Computed values

## rutile MnF2 (space group P42/mnm)
GGA-PBE results
calculated largest Eg near the Fermi energy: 2.371 eV
calculated HOMO-LUMO gap: 2.371 eV
observed: band gap 9.0 eV (rutile)

## Ga₂TeSe (space group Cm, no. 8)
PBE+D3(BJ) results
a: 16.97 angstrom
lattice constant b: 3.950 angstrom
unit-cell parameter c: 10.03 angstrom
calculated density: 5.277 g/cm³
mean nearest-neighbor separation: 2.510 angstrom
conventional unit cell angle β: 103.6 degrees

## Zr₂S₂TeSe, 2D form
HSE06 results
calculated electronic band gap: 0.6 eV

## PdNi (space group P-6m2, no. 187)
MACE-MPA-0 (machine-learned potential) results
lowest zone-center optical phonon frequency (negative if imaginary): 110.7 cm⁻¹

## TiSi (space group Cmmm), (100) surface, 9.1 Å film
PET-OMAD-S (machine-learned potential) results
surface energy γ: 1.7 J m⁻²

## In₃Ga₂AlAs₆ (space group P-4m2, no. 115)
GGA-PBEsol results
a: 4.150 angstrom
unit-cell parameter c: 17.68 angstrom

## YCu₂Er (110) surface (space group Fm-3m, no. 225), slab thickness = 4.8 Å
GGA-PBE results
electronic density of states near the Fermi level (within about 0.2 eV): 1.105 states/eV per atom
near-EF spin polarization: 8.47 %
max. atomic spin moment ms: 3.173 Bohr magnetons

## Mo₃TlTe₃ (0001) surface (space group P6₃/m, no. 176), slab thickness = 9.2 Å
GGA-PBEsol results
remark: doubtful: it includes the strain energy of another functional's geometry
surface energy γ: 0.9 J m⁻²

## NaBiSSe (space group R3m, no. 160)
HSE06@PBE results
calculated minimum direct band gap: 2.078 eV

## Sn₅Si₇ (space group P1, no. 1), neutral Si vacancy (site 5 of 7), Sn-rich environment, 24 atoms per supercell
PET-MAD-S 1.6 (machine-learned potential) results
E_form: 2.6 eV

## oP10-iron tetraboride (010) surface, slab thickness = 5.3 Å
GGA-PBEsol results
remark: doubtful
surface energy γ: 4.1 J m⁻²

## CeRuPO (space group P4/nmm)
MACE-MPA-0 (machine-learned potential) results
formation energy: -2.1 eV per atom

## AgTlTe (010) surface (space group Pnma, no. 62), slab thickness = 9.9 Å
HSE06@PBE results
remark: doubtful: the cells may differ in a second way, such as a distortion that only some of them made, so their differences needn't come from the stated change
calculated electronic band gap: 1.8 eV

## Pb₄SnSe₅ (010) surface (space group R-3m, no. 166), slab thickness = 4.3 Å
HSE06 results
ionisation energy: 5.0 eV

## Na₂TaNbO₆ (space group R3, no. 146)
r²SCAN+D3(BJ) results
volume per atom: 13 A^3/atom

## tungsten trioxide (space group Cmcm, no. 63), W-site Mo, 1 of 8 replaced
r²SCAN results
remark: doubtful: it includes the strain energy of another functional's geometry
substitution energy: 0.7 eV

## PdInSn (11-20) surface (space group P3m1, no. 156), slab thickness = 3.4 Å
revPBE results
remark: doubtful: it includes the strain energy of another functional's geometry
surface energy γ: 0.6 J m⁻²

## ZrTa₂Au (space group Ama2, no. 40)
PET-MAD-S 1.6 (machine-learned potential) results
formation energy: -0.1 eV per atom

## Sb₄Se₃TeS₂ (space group Pm, no. 6)
LDA results
formation energy: -0.2 eV per atom

## boron nitride (space group Fmm2, no. 42)
HSE06 results
calculated largest Eg near the Fermi energy: 4.639 eV
calculated HOMO-LUMO gap: 4.639 eV
observed: BN (hexagonal, P63/mmc): band gap 5.9 eV (direct)

## Ba₂SrSnHf₄O₁₂ (space group I4/mmm, no. 139)
r²SCAN results
formation energy: -3.5 eV per atom

## CsCl-type LiPb (110) surface, slab thickness = 7.4 Å
r²SCAN+D3(BJ) results
electronic density of states near the Fermi level (within about 0.2 eV): 0.306 states/eV per atom

## In₄Se₃S (space group C2/m, no. 12)
MACE-MPA-0+D3(BJ) (machine-learned potential) results
remark: without LO-TO splitting
highest phonon wavenumber at q = 0 (without LO–TO splitting): 268 cm⁻¹

## W (space group Im-3m), (111) surface, 6.4 Å film
GGA-PBEsol results
surface energy γ: 4.1 J m⁻²
observed: W (bcc, Im-3m): mean surface energy 2.8 J/m²